layer of atomic N on the Si-terminated tetragonal MoSi2(112) surface, nitrogen coverage 4.8 nm⁻² | BEEF-vdW on rescaled rev-vdW-DF2 geometries (remark: the same calculation in rev-vdW-DF2 missed its lab check on pure metals) | mean adsorption energy per N atom (N taken from gaseous NH3 minus 3/2 H2, negative if exothermic): 0.09 eV